At the r²SCAN level, Ti4AgGaC2 [P-6m2] (remark: metallic, and in good metals electrons carry most of the heat) shows a Debye-averaged speed of sound of 4.01 km/s, a highest acoustic velocity v_max over all propagation directions of 7.18 km/s, a minimum acoustic velocity v_min over all propagation directions of 2.84 km/s, an acoustic impedance Z (polycrystal) of 38.0 MRayl and an amorphous limit of the lattice thermal conductivity at room temperature from the Cahill model of 1.12 W/(m·K). At the r2SCAN+rVV10 level, SrAuIn [Pnma, orthorhombic] (remark: metallic, and in good metals electrons carry most of the heat) shows a Debye-averaged speed of sound of 1.78 km/s, a highest acoustic velocity v_max over all propagation directions of 3.66 km/s, a minimum acoustic velocity v_min over all propagation directions of 1.29 km/s, an acoustic impedance Z (polycrystal) of 27.6 MRayl and an amorphous limit of the lattice thermal conductivity at room temperature from the Cahill model of 0.40 W/(m·K). According to r²SCAN, Sc5Si4 [Pnma, orthorhombic] (remark: metallic, and in good metals electrons carry most of the heat) has a Debye-averaged speed of sound of 4.61 km/s, a highest acoustic velocity v_max over all propagation directions of 7.58 km/s, a minimum acoustic velocity v_min over all propagation directions of 3.57 km/s, an acoustic impedance Z (polycrystal) of 23.6 MRayl and an amorphous limit of the lattice thermal conductivity at room temperature from the Cahill model of 1.02 W/(m·K). According to r²SCAN, Ba2MgTeO6 [Fm-3m] has a Debye-averaged speed of sound of 3.88 km/s, a highest acoustic velocity v_max over all propagation directions of 6.38 km/s, a minimum acoustic velocity v_min over all propagation directions of 2.93 km/s, an acoustic impedance Z (polycrystal) of 38.7 MRayl and an amorphous limit of the lattice thermal conductivity at room temperature from the Cahill model of 1.10 W/(m·K). According to r²SCAN, zircon-type scandium vanadate has a Debye-averaged speed of sound of 3.87 km/s, a highest acoustic velocity v_max over all propagation directions of 9.15 km/s, a minimum acoustic velocity v_min over all propagation directions of 2.64 km/s, an acoustic impedance Z (polycrystal) of 29.3 MRayl and an amorphous limit of the lattice thermal conductivity at room temperature from the Cahill model of 1.24 W/(m·K). According to r²SCAN, CeMgN2 [R-3m, rhombohedral] has a Debye-averaged speed of sound of 3.50 km/s, a highest acoustic velocity v_max over all propagation directions of 7.10 km/s, a minimum acoustic velocity v_min over all propagation directions of 2.23 km/s, an acoustic impedance Z (polycrystal) of 36.0 MRayl and an amorphous limit of the lattice thermal conductivity at room temperature from the Cahill model of 1.05 W/(m·K). At the r²SCAN level, Ag8InAl7Te16 [I-4, tetragonal] shows a Debye-averaged speed of sound of 1.98 km/s, a highest acoustic velocity v_max over all propagation directions of 3.80 km/s, a minimum acoustic velocity v_min over all propagation directions of 1.38 km/s, an acoustic impedance Z (polycrystal) of 19.2 MRayl and an amorphous limit of the lattice thermal conductivity at room temperature from the Cahill model of 0.39 W/(m·K). At the r²SCAN level, La17MnSn6O36 [P1, triclinic] shows a Debye-averaged speed of sound of 2.66 km/s, a highest acoustic velocity v_max over all propagation directions of 5.30 km/s, a minimum acoustic velocity v_min over all propagation directions of 2.04 km/s, an acoustic impedance Z (polycrystal) of 29.3 MRayl and an amorphous limit of the lattice thermal conductivity at room temperature from the Cahill model of 0.74 W/(m·K). At the r²SCAN level, pseudowollastonite-type BaGeO3 [C2/c] shows a Debye-averaged speed of sound of 2.81 km/s, a highest acoustic velocity v_max over all propagation directions of 5.28 km/s, a minimum acoustic velocity v_min over all propagation directions of 2.21 km/s, an acoustic impedance Z (polycrystal) of 22.0 MRayl and an amorphous limit of the lattice thermal conductivity at room temperature from the Cahill model of 0.72 W/(m·K). According to r²SCAN, Hf3Zr6O [Cmc2_1, orthorhombic] (remark: metallic, and in good metals electrons carry most of the heat) has a Debye-averaged speed of sound of 2.92 km/s, a highest acoustic velocity v_max over all propagation directions of 4.92 km/s, a minimum acoustic velocity v_min over all propagation directions of 2.52 km/s, an acoustic impedance Z (polycrystal) of 40.9 MRayl and an amorphous limit of the lattice thermal conductivity at room temperature from the Cahill model of 0.68 W/(m·K). According to r²SCAN, SrAgAsO4 [Cmcm, orthorhombic] has a Debye-averaged speed of sound of 2.42 km/s, a highest acoustic velocity v_max over all propagation directions of 5.29 km/s, a minimum acoustic velocity v_min over all propagation directions of 1.49 km/s, an acoustic impedance Z (polycrystal) of 25.0 MRayl and an amorphous limit of the lattice thermal conductivity at room temperature from the Cahill model of 0.76 W/(m·K). According to r²SCAN, Pb7BeTi8O24 [Pm] has a Debye-averaged speed of sound of 2.59 km/s, a highest acoustic velocity v_max over all propagation directions of 6.01 km/s, a minimum acoustic velocity v_min over all propagation directions of 1.46 km/s, an acoustic impedance Z (polycrystal) of 29.9 MRayl and an amorphous limit of the lattice thermal conductivity at room temperature from the Cahill model of 0.85 W/(m·K). According to r2SCAN+rVV10, Cd2TeS [P-4m2] has a Debye-averaged speed of sound of 1.80 km/s, a highest acoustic velocity v_max over all propagation directions of 3.82 km/s, a minimum acoustic velocity v_min over all propagation directions of 1.23 km/s, an acoustic impedance Z (polycrystal) of 19.5 MRayl and an amorphous limit of the lattice thermal conductivity at room temperature from the Cahill model of 0.38 W/(m·K). According to r²SCAN, MgOsO4 [Cmmm, orthorhombic] has a Debye-averaged speed of sound of 3.80 km/s, a highest acoustic velocity v_max over all propagation directions of 7.50 km/s, a minimum acoustic velocity v_min over all propagation directions of 2.35 km/s, an acoustic impedance Z (polycrystal) of 44.9 MRayl and an amorphous limit of the lattice thermal conductivity at room temperature from the Cahill model of 1.25 W/(m·K). At the r²SCAN level, tetragonal YLF shows a Debye-averaged speed of sound of 3.23 km/s, a highest acoustic velocity v_max over all propagation directions of 6.54 km/s, a minimum acoustic velocity v_min over all propagation directions of 1.93 km/s, an acoustic impedance Z (polycrystal) of 23.0 MRayl and an amorphous limit of the lattice thermal conductivity at room temperature from the Cahill model of 1.06 W/(m·K). At the r²SCAN level, La8Ir24Ga15As [Cmm2, orthorhombic] (remark: metallic, and in good metals electrons carry most of the heat) shows a Debye-averaged speed of sound of 2.92 km/s, a highest acoustic velocity v_max over all propagation directions of 4.92 km/s, a minimum acoustic velocity v_min over all propagation directions of 2.54 km/s, an acoustic impedance Z (polycrystal) of 64.1 MRayl and an amorphous limit of the lattice thermal conductivity at room temperature from the Cahill model of 0.76 W/(m·K). At the r2SCAN+rVV10 level, In8BiAs7 [F-43m, cubic] (remark: metallic, and in good metals electrons carry most of the heat) shows a Debye-averaged speed of sound of 2.33 km/s, a highest acoustic velocity v_max over all propagation directions of 4.18 km/s, a minimum acoustic velocity v_min over all propagation directions of 1.69 km/s, an acoustic impedance Z (polycrystal) of 23.1 MRayl and an amorphous limit of the lattice thermal conductivity at room temperature from the Cahill model of 0.46 W/(m·K). According to r²SCAN, Ba5Ta4O15 [P-3m1] has a Debye-averaged speed of sound of 3.21 km/s, a highest acoustic velocity v_max over all propagation directions of 5.71 km/s, a minimum acoustic velocity v_min over all propagation directions of 2.45 km/s, an acoustic impedance Z (polycrystal) of 41.5 MRayl and an amorphous limit of the lattice thermal conductivity at room temperature from the Cahill model of 0.93 W/(m·K). According to r2SCAN+rVV10, Cs6MgO4 [P6_3mc, hexagonal] has a Debye-averaged speed of sound of 1.21 km/s, a highest acoustic velocity v_max over all propagation directions of 3.40 km/s, a minimum acoustic velocity v_min over all propagation directions of 0.76 km/s, an acoustic impedance Z (polycrystal) of 13.7 MRayl and an amorphous limit of the lattice thermal conductivity at room temperature from the Cahill model of 0.31 W/(m·K).